- HF attack on a NbO(OH)2-ONbO(OH)2 cluster representing Nb2O5 with Nb–O bond rupture in aqueous medium, with 3 extra explicit water molecules and 1 M etchant, route where the new group first attaches to the metal: ωB97M-V/SMD//B3LYP-D4 (remark: this method missed its lab check; includes the metal's uptake of water; the metal may hold too few waters; forms with a further bridge, which can be much lower, were left out) electronic complexation energy (reactant complex minus separated reactants) -62.2 kJ/mol, electronic energy of the first transition structure (Nb–F formation accompanied by 2 H transfers) measured from the reactants at infinite separation -41.6 kJ/mol, electronic energy of the uncleaved intermediate with a new non-water group attached to the metal, relative to the sum of the isolated reactant energies -122.0 kJ/mol, E_elec(PC) rel. to isolated reactants -93.7 kJ/mol
- atomic Br adsorbed on bare NiSi(010), in the setting Pnma, whose b is the shortest axis, adsorbate density 0.89 nm^-2: vdW-DF2 (remark: the thin slab distorts; the surface is metastable, as it has a lower form) min. d(Br–Si), adsorbate Br to surface Si 2.35 Å
- gaseous NH2I, name: iodoamine: ωB97M-V without VV10//ωB97X-D3(BJ) (remark: not checked against measurements) average static electronic dipole polarizability 6.79 Å3
- HfZrO4 in Pc, monoclinic, V_Zr–H_i pair, polar orthorhombic phase, Hf and Zr in alternate (001) planes, charge -3, atom: O with 1 H at 0.97 Å, 1 Hf at 2.14 Å and 1 Zr at 2.17 Å, 1.0 Å from the defect: r²SCAN ΔSCF (remark: such values missed their lab check) oxygen 1s core-electron binding energy minus its value at the same site in the defect-free lattice 0.99 eV, O 1s core-level shift with respect to the site-averaged pristine bulk value 0.77 eV, O 1s BE shift due to initial-state effects, relative to the same lattice site in the pristine bulk 0.17 eV, final-state term of the O 1s CLS (referenced to the equivalent site in the defect-free bulk) 0.82 eV
- nickel at the coincidence-lattice interface of copper (111) with the nitrogen-terminated (111) face of TiN, solute on an Cu site, 0.8 Å from the interface, 0.66 nm²/solute, 4:3 matched surface cells, rotated 30°, TiN strained by -2.4%/-2.4%: r2SCAN (remark: not checked against measurements; an idealized interface, with no sites tried inside the TiN) energy change on moving the solute from a substitutional site in bulk Cu to the segregation site -0.07 eV
- gas-phase electron-impact dissociative ionization Al(OAc)2 + e⁻ → OAc⁺ (rearranged) + Al(OAc) + 2e⁻: CCSD(T)//ωB97X-D3(BJ) (remark: not checked against measurements) thermochemical onset at 0 K 11.57 eV
- amorphous SiO2 with 4.1×10¹⁴ OH/cm², reaction PhCOOH → C7H5O2* + H* (by O-H scission, opening one of the surface's Si-O bonds; PhCOOH = benzoic acid), 1.45 nm² supercell: rev-vdW-DF2//r²SCAN+rVV10 (remark: not checked against measurements; one patch of a glass that a learned potential made; the slab has a lower form) reaction energy with the products still adsorbed, referenced to the separated reactants -0.50 eV
- thermal atomic layer deposition of Mo on Mo(110) from MoO2Cl2 and H2, with MoO2Cl2 dosed first, doses: 10 Pa for 2 s then 100 Pa for 10 s, with 5 s purges: a mean-field microkinetic model on rev-vdW-DF2 (worse than guessing on published processes) (remark: this model missed its lab check; saturation is unsure, as dense layers rebuild the surface; no growth of Mo, with solid MoO2 favoured; that may be false, as this functional puts deposition too far uphill) net Mo GPC at 300 °C 0.00 atoms/nm², net Mo GPC at 400 °C 0.00 atoms/nm²
- lone Mo adatom on the Ga-alloyed Cu(100) surface, with Ga in 25% of top-layer sites: RPBE (remark: the same calculation in r2SCAN+rVV10 missed its lab check on metal adatoms; the adatom is metastable, as it's lower once it enters or rearranges the surface; the added element's arrangement is assumed) adatom binding energy relative to the free atom (negative = bound) -2.222 eV
- InGaZnO4 in P2/m, Se on O's site, Ga and Zn ordered in rows, charge +3, spin 1/2, on the O site with 1 Ga and 3 In at a mean 2.15 Å, about C1 symmetry, nucleus: In with 6 O at 2.14 to 2.22 Å, 4.19 Å from the atom with the most spin: r²SCAN on HSE06 geometries (remark: this charge is never the stable one; the isotropic part lacks core polarization) indium-115 isotropic HFC constant 51.8 MHz, anisotropic ¹¹⁵In hyperfine interaction constant b (A∥ = a + 2b) 7.63 MHz
- CH2CCH adsorbate on the Si termination of hexagonal MoSi2(10-11): RPBE//rev-vdW-DF2 (remark: the same calculation in rev-vdW-DF2 missed its lab check) formation energy with CH4(g) and H2(g) as reference states 3.78 eV
- otherwise hydrogen-covered silicon (110) face, band of the bend of SiH bonded to Ge and two Si (2 modes per cell) at the reacting site before the step Cl* + H* → HCl(g) (at two bonded surface atoms (Ge-Cl and Ge-H)), cell area 1.3 nm²: r²SCAN+rVV10 intensity-weighted mean harmonic frequency 625 cm^-1, harmonic wavenumber ν̃ of the deuterated analogue (D instead of H) 472 cm^-1
- W in Im-3m, cubic, Ti_W at the (112) CTB: RPBE on r²SCAN geometries (remark: not checked against measurements) ΔE_seg (site adjacent to the fault plane, nearest position, negative = segregation favored) 0.115 eV
- gaseous (SiMeCl2)2, name: 1,1,2,2-tetrachloro-1,2-dimethyldisilane: ωB97X-D3(BJ) bond distance d(C–H) 1.101 Å, bond distance d(Si–C) 1.846 Å, bond distance d(Si–Cl) 2.055 Å, Si–Si interatomic distance 2.312 Å
- Ti2GeC MAX phase, after r2SCAN structural relaxation: HSE06 average carrier speed at the Fermi level 6.79 ×10⁵ m/s
- gas-phase protolysis Ir(EtCp)(chd) + CH3OH → Ir(CH3O)(chd) + EtCpH, EtCpH: 1-ethylcyclopentadiene, chd: 1,3-cyclohexadiene: transition-state theory with Eckart tunneling on ωB97M-V//ωB97X-D3(BJ) (remark: this method missed its lab check on rates; part of the path wasn't followed, so the barrier may be higher) log10 per-collision reaction probability (HPL, 100 °C) -26.4, log10 per-collision reaction probability (HPL, 200 °C) -22.0, log10 per-collision reaction probability (HPL, 300 °C) -19.1, log10 per-collision reaction probability (HPL, 400 °C) -17.0
- HfSiO4 in I41/amd, Sn on Hf's site, charge 0, atom: Si with 4 O at 1.62 to 1.63 Å, 3.6 Å from the defect: HSE06 ΔSCF on r²SCAN geometries (remark: such values missed their lab check; the frozen core may make Si's shifts 10 to 20% too large) Si 2p core-level shift relative to the perfect crystal 0.07 eV
- clean TiN(100), reaction RuCp2 → C10H9Ru* + H* (by C-H scission, on the surface's metal atoms; RuCp2 = bis(cyclopentadienyl)ruthenium) at a full inhibitor layer of 3-hexyne (bound by hexyne → C6H9* + ½ H2; 2.8 per nm²), 1.78 nm² supercell: r²SCAN+rVV10 (remark: an unconfirmed saddle) r‡(C–H) for the reacting atoms 1.66 Å, r‡(H–Ti) for the reacting atoms 2.25 Å, r‡(C–Ti) for the reacting atoms 2.25 Å
- lone tungsten adatom on a pseudomorphic Pt monolayer film on Ru(0001): transition-state theory on r²SCAN+rVV10 (remark: not checked against measurements; the added element's arrangement is assumed; the prefactor is assumed, and may be tenfold off) per-path rate constant for adatom exchange with a surface atom at 25 °C 0.0016 s⁻¹, per-path rate constant for adatom exchange with a surface atom at 100 °C 2.7 s⁻¹, per-path rate constant for adatom exchange with a surface atom at 250 °C 14000 s⁻¹, per-path rate constant for adatom exchange with a surface atom at 400 °C 1.7e+06 s⁻¹
- indium zinc oxide (amorphous, 1 In per 3 Zn), O atom (neighbours Zn at 1.90 Å (which has 3 O), Zn at 2.08 Å (4 O), Zn at 2.14 Å (4 O), In at 2.21 Å (5 O); 2.59 Å from the defect) at an O vacancy holding two H (charge +1; as two H on metals; the missing O was bonded to 2 In and 2 Zn; nearest metals Zn at 1.8 Å, Zn at 2.4 Å, In at 2.5 Å, In at 2.6 Å and Zn at 2.7 Å): LAK on r²SCAN geometries (remark: a learned potential made the glass; the structure isn't a minimum in HSE06; this form is never the stable one in HSE06) s-orbital spin population in the atom's PAW sphere 0.002 electrons, p spin population ρ_p inside the atom's PAW sphere 0.071 electrons
- noncentrosymmetric orthorhombic Pca2₁ polymorph of ZrO2, polar-phase (001) in-plane lattice, ε_∥ = -1%, this phase in its lowest-energy epitaxial orientation: PBEsol (remark: not checked against measurements) ΔE vs. polar Pca21 film 0.0 meV per formula unit
- AlN, vanadium substitutional on Al, charge state +2, free-carrier scattering neglected, defect concentration 1 × 10²⁰ cm⁻³: r²SCAN + T-matrix and Boltzmann transport (remark: this method missed its lab check on dopants that give free carriers; the defect's scattering is probably a little low) mode-averaged phonon-defect scattering rate at 2 THz with only the interatomic force constants (IFCs) perturbed 0.15 ns⁻¹, mode-averaged phonon-defect scattering rate at 3 THz with only the interatomic force constants (IFCs) perturbed 0.72 ns⁻¹, mode-averaged phonon-defect scattering rate at 4 THz with only the interatomic force constants (IFCs) perturbed 2.1 ns⁻¹, mode-averaged phonon-defect scattering rate at 6 THz with only the interatomic force constants (IFCs) perturbed 9.9 ns⁻¹, mode-averaged phonon-defect scattering rate at 8 THz with only the interatomic force constants (IFCs) perturbed 44 ns⁻¹, mode-averaged phonon-defect scattering rate at 12 THz with only the interatomic force constants (IFCs) perturbed 80 ns⁻¹
- gas-phase ion-pair formation e⁻ + Rh(EtCp)(cod) → Rh(cod)⁺ + EtCp⁻ + e⁻, cod: 1,5-cyclooctadiene: ωB97M-V//ωB97X-D3(BJ) (remark: not checked against measurements) thermochemical onset at 0 K 8.24 eV
- gaseous HfCpH3: PBE0-D3(BJ) molecular dipole moment 2.07 D, HOMO eigenvalue -7.72 eV, calculated HOMO-LUMO separation 6.20 eV, E_ZPE 267.8 kJ/mol, standard-state entropy at 298 K 335 J/(mol K), wavenumber of the strongest IR-active mode in the harmonic approximation 1671 cm^-1